DFT results

formula	system	method	remark	per-cell infrared absorption intensity for light polarized normal to the surface [km/mol]
OH-terminated α-cristobalite SiO₂(101) with 4.9 single Si-OH groups per nm²	band of the bend of OH bonded to Si (mixed with the Si-O stretch of OH bonded to Si; motion of the slab's own bonds; one mode per cell) at the reacting site before the step O-H* + Si(nPr)Cl3 → O-SiCl3* + C3H8, simulation cell of 1.6 nm²	r²SCAN+rVV10	not checked against measurements	2.2